CO2 (carbon dioxide) (C2/c, No. 15) was studied in r²SCAN, where its calculated VBM–CBM gap equals 7.14 eV.
Pb2BiInS5 (Cmc2_1, No. 36) was studied in optB88-vdW, where its calculated VBM–CBM gap equals 1.39 eV.
RhCu4Al5 (C2/m, No. 12) was studied in HISS, where its calculated VBM–CBM gap equals 0.00 eV.
Experiment gives ZrRuSi (P-62m) a band gap of 0 eV (Fe2P type, a metal, no gap). ZrRuSi (P-62m, No. 189) was studied in SCAN, where its calculated VBM–CBM gap equals 0.00 eV.
B4P3As (I-42m, No. 121) (-3% strain along [001], no Poisson relaxation) was studied in EV93, where its calculated VBM–CBM gap equals 0.89 eV.
Within GGA-PBEsol, BaPdCuGa (R3m, No. 160) is found to have a calculated VBM–CBM gap of 0.00 eV.
Within GGA-PBEsol, TiRh2Al5 (Cm, No. 8) (-1.6% [001] uniaxial strain) is found to have a calculated VBM–CBM gap of 0.00 eV.
ZrTi3Co2Ni2Ge4 (Pm, No. 6) (3 GPa) was studied in GGA-PBEsol, where its calculated VBM–CBM gap equals 0.00 eV.
Within rMS-RPBEl, NbCr3Al2C2 (P3m1, No. 156) (biaxial ε_∥ = -2%, (0001) plane) is found to have a calculated VBM–CBM gap of 0.00 eV.
Within vdW-DF-cx, Sn3SiS4Se4 (P2/m, No. 10) (biaxial ε_∥ = +1.5%, (100) plane) is found to have a calculated VBM–CBM gap of 0.68 eV.
Within HSE, Ta3CdN (Cmcm, No. 63) is found to have a calculated VBM–CBM gap of 0.00 eV.
Ag2CuNTe4 (I-42m, No. 121) was studied in HSE, where its calculated VBM–CBM gap equals 0.00 eV.
Ba2BiSbO2Te3 (Cm, No. 8) was studied in GGA-PBEsol, where its calculated VBM–CBM gap equals 0.94 eV.
PbNbO3 (Pm-3m, No. 221) (keeping the PbTiO3 lattice) was studied in HSE, where its calculated VBM–CBM gap equals 0.00 eV.
RbNaPb2Sb2 (P3m1, No. 156) was studied in DFT-LDA, where its calculated VBM–CBM gap equals 0.00 eV.
Within HSEsol, Yb4Sb2O (I4/mmm, No. 139) (remark: 4f levels left out) is found to have a calculated VBM–CBM gap of 0.97 eV.
Within GGA-PBEsol, Ti4WCu3 (P4/mmm, No. 123) (biaxial ε_∥ = -4.5%, (100) plane) is found to have a calculated VBM–CBM gap of 0.00 eV.
Within PBEsol+SOC, Rb2LiNiF6 (Fm-3m) (spins ferromagnetic) is found to have a calculated VBM–CBM gap of 0.00 eV.
Within HSE, Sr2LuIn3O8 (R-3m) is found to have a calculated VBM–CBM gap of 3.49 eV.
Experiment gives MgBi2O6 (P42/mnm) an optical gap of 1.8 eV (diffuse reflectance). trirutile-type MgBi2O6 was studied in B3PW91, where its calculated VBM–CBM gap equals 1.32 eV.
Ti2Au2AlTl (P-4m2, No. 115) was studied in PBEsol+DMFT, where its calculated VBM–CBM gap equals 0.45 eV.
Within DFT-LDA, CoNiCl6 (P-31m) (+1% uniaxial strain along [0001]) is found to have a calculated VBM–CBM gap of 0.00 eV.
Within PBEsol+DMFT, CrBiSe2 (R-3m, No. 166) is found to have a calculated VBM–CBM gap of 0.00 eV.
Within DFT-LDA, Ir3Co4 (R3m, No. 160) is found to have a calculated VBM–CBM gap of 0.00 eV.
Within r²SCAN, HfCoGe (Pnma, No. 62) (biaxial ε_∥ = +2.4%, (001) plane) is found to have a calculated VBM–CBM gap of 0.00 eV.
Within r²SCAN50, K2CdGe (Cmcm, No. 63) (1 GPa) is found to have a calculated VBM–CBM gap of 2.05 eV.
Within HSE06+D3, AsS2 (C2/m, No. 12) is found to have a calculated VBM–CBM gap of 1.65 eV.
As measured, unstrained CuGaS2 (chalcopyrite, I-42d) has a band gap of 2.43 eV (300 K). chalcopyrite copper gallium sulfide (I-42d, No. 122) (+1.5% strain along [100], no Poisson relaxation) was studied in DFT-LDA, where its calculated VBM–CBM gap equals 0.94 eV.
Pb2Al2O5 (Immm, No. 71) was studied in WC, where its calculated VBM–CBM gap equals 2.00 eV.
YCu2BiO2Se2 (Cmm2, No. 35) (chemically ordered, P4mm) was studied in HSE, where its calculated VBM–CBM gap equals 1.42 eV.
Within HSE, Ni10AlGaAs2 (I4/mmm) is found to have a calculated VBM–CBM gap of 0.00 eV.
MnFeCo3PtNi2 (P2/m, No. 10) (biaxial ε_∥ = +1.2%, (001) plane) was studied in HSE12, where its calculated VBM–CBM gap equals 0.00 eV.